[transition-state theory on r2SCAN-D4//PBE0-D3(BJ)] gas-phase reaction Mo(iPr-amd)3 + H2 → MoH(iPr-amd)2 + HiPr-amd, iPr-amd: N,N'-diisopropylacetamidinato (remark: not checked against measurements; the saddle lies below the separated products; oxidative addition wasn't searched): log10 of the pseudo-first-order rate constant in s⁻¹ at 100 Pa of co-reactant and 200 °C = -7.6, log10 of the pseudo-first-order rate constant in s⁻¹ at 100 Pa of co-reactant and 300 °C = -5.6, log10 of the pseudo-first-order rate constant in s⁻¹ at 100 Pa of co-reactant and 400 °C = -4.2
[transition-state theory on ωB97M-V] gas-phase reaction Ru(acac)2(cod) + H2 → RuH(acac)(cod) + Hacac, acac: acetylacetonato, cod: 1,5-cyclooctadiene (remark: not checked against measurements; oxidative addition wasn't searched): log10 of the pseudo-first-order rate constant in s⁻¹ at 100 Pa of co-reactant and 200 °C = -6.3, log10 of the pseudo-first-order rate constant in s⁻¹ at 100 Pa of co-reactant and 300 °C = -4.5, log10 of the pseudo-first-order rate constant in s⁻¹ at 100 Pa of co-reactant and 400 °C = -3.2
[transition-state theory on CCSD(T)//PBE0-D3(BJ)] the gas-phase reaction B(NEtMe)3 + HF → BF(NEtMe)2 + HNEtMe (remark: not checked against measurements; the barrier from the reactants' complex may be much higher): log10 of the pseudo-first-order rate constant in s⁻¹ at 100 Pa of co-reactant and 200 °C = -3.1, log10 of the pseudo-first-order rate constant in s⁻¹ at 100 Pa of co-reactant and 300 °C = -2.1, log10 of the pseudo-first-order rate constant in s⁻¹ at 100 Pa of co-reactant and 400 °C = -1.4
[transition-state theory on PBE0-D3(BJ)] the gas-phase reaction In(OtBu)3 + H2S → In(OtBu)2(SH) + tBuOH (remark: not checked against measurements; the reactants first form a complex; the barrier from the reactants' complex may be much higher): log10 of the pseudo-first-order rate constant in s⁻¹ at 100 Pa of co-reactant and 300 °C = 6.7, log10 of the pseudo-first-order rate constant in s⁻¹ at 100 Pa of co-reactant and 400 °C = 6.0
[transition-state theory on CCSD(T)//PBE0-D3(BJ)] gas-phase reaction NiI2 + SiH4 → NiHI + SiH3I (remark: not checked against measurements; the saddle lies below the separated products; the program warned about an electronic state; a large T1 diagnostic; oxidative addition wasn't searched): log10 of the pseudo-first-order rate constant in s⁻¹ at 100 Pa of co-reactant and 200 °C = -2.9, log10 of the pseudo-first-order rate constant in s⁻¹ at 100 Pa of co-reactant and 300 °C = -1.6, log10 of the pseudo-first-order rate constant in s⁻¹ at 100 Pa of co-reactant and 400 °C = -0.6
[transition-state theory on CCSD(T)//PBE0-D3(BJ)] gas-phase reaction Co(MeCp)(CO)2 + NH3 → Co(NH2)(CO)2 + MeCpH (remark: not checked against measurements; the saddle lies below the separated products; a ground state's spin is unsure; a large T1 diagnostic; the products need a change of spin; the barrier from the reactants' complex may be much higher): log10 of the pseudo-first-order rate constant in s⁻¹ at 100 Pa of co-reactant and 200 °C = -19.6, log10 of the pseudo-first-order rate constant in s⁻¹ at 100 Pa of co-reactant and 300 °C = -15.7, log10 of the pseudo-first-order rate constant in s⁻¹ at 100 Pa of co-reactant and 400 °C = -13.0
[transition-state theory on PBE0-D3(BJ)] gas-phase reaction SiH3(NEt2) + HF → SiH3F + HNEt2 (remark: not checked against measurements; the barrier from the reactants' complex may be much higher): log10 of the pseudo-first-order rate constant in s⁻¹ at 100 Pa of co-reactant and 200 °C = 1.5, log10 of the pseudo-first-order rate constant in s⁻¹ at 100 Pa of co-reactant and 300 °C = 1.6, log10 of the pseudo-first-order rate constant in s⁻¹ at 100 Pa of co-reactant and 400 °C = 1.7
[transition-state theory on PBE0-D3(BJ)] gas-phase reaction TaMe5 + HF → TaMe4F + CH4 (remark: not checked against measurements; the reactants first form a complex; the barrier from the reactants' complex may be much higher): log10 of the pseudo-first-order rate constant in s⁻¹ at 100 Pa of co-reactant and 200 °C = 3.4, log10 of the pseudo-first-order rate constant in s⁻¹ at 100 Pa of co-reactant and 300 °C = 3.3, log10 of the pseudo-first-order rate constant in s⁻¹ at 100 Pa of co-reactant and 400 °C = 3.3
[transition-state theory on ωB97M-V//PBE0-D3(BJ)] gas-phase reaction InMe2(OiPr) + HF → InMeF(OiPr) + CH4 (remark: not checked against measurements; the barrier from the reactants' complex may be much higher): log10 of the pseudo-first-order rate constant in s⁻¹ at 100 Pa of co-reactant and 200 °C = -0.1, log10 of the pseudo-first-order rate constant in s⁻¹ at 100 Pa of co-reactant and 300 °C = 0.4, log10 of the pseudo-first-order rate constant in s⁻¹ at 100 Pa of co-reactant and 400 °C = 0.7
[transition-state theory on CCSD(T)//PBE0-D3(BJ)] gas-phase reaction ZnMe2 + NH3 → ZnMe(NH2) + CH4 (remark: not checked against measurements; the barrier from the reactants' complex may be much higher): log10 of the pseudo-first-order rate constant in s⁻¹ at 100 Pa of co-reactant and 200 °C = -8.8, log10 of the pseudo-first-order rate constant in s⁻¹ at 100 Pa of co-reactant and 300 °C = -6.5, log10 of the pseudo-first-order rate constant in s⁻¹ at 100 Pa of co-reactant and 400 °C = -5.0
[transition-state theory on PBE0-D3(BJ)] the gas-phase reaction SnMe4 + NH3 → SnMe3(NH2) + CH4 (remark: not checked against measurements; the barrier from the reactants' complex may be much higher): log10 of the pseudo-first-order rate constant in s⁻¹ at 100 Pa of co-reactant and 200 °C = -14.7, log10 of the pseudo-first-order rate constant in s⁻¹ at 100 Pa of co-reactant and 300 °C = -11.5, log10 of the pseudo-first-order rate constant in s⁻¹ at 100 Pa of co-reactant and 400 °C = -9.2
[transition-state theory on ωB97M-V//PBE0-D3(BJ)] the gas-phase reaction Ir(acac)(CO)2 + H2 → IrH(CO)2 + Hacac, acac: acetylacetonato (remark: not checked against measurements; the saddle lies below the separated products; oxidative addition wasn't searched): log10 of the pseudo-first-order rate constant in s⁻¹ at 100 Pa of co-reactant and 200 °C = -9.6, log10 of the pseudo-first-order rate constant in s⁻¹ at 100 Pa of co-reactant and 300 °C = -7.1, log10 of the pseudo-first-order rate constant in s⁻¹ at 100 Pa of co-reactant and 400 °C = -5.4